First-principles data

[DFT-r2SCAN] Hf4N5 [C2/m]: width of the hyperbolic energy window = 0.31 eV, C*ab = 28, perceptual lightness L* = 51, a* (+ red, − green) = 27, colour coordinate b* = -5, minimum plasma energy over polarizations = 2.28 eV
[DFT-r2SCAN] RbAu₃ [P6/mmm, #191]: magnetic moment per atom = 0.0 μ_B/atom